formula	system	theory	remark	oxygen-17 quadrupolar coupling C_Q [MHz]
amorphous InGaZnO4 with a low mass density of 4.75 g cm⁻³	O atom (bonded to 2 Ga and 1 Zn at 1.81 to 1.98 Å), defect-free, quenched sample 5	r²SCAN with semicore states	such values missed their lab check; a learned potential made the glass	5.30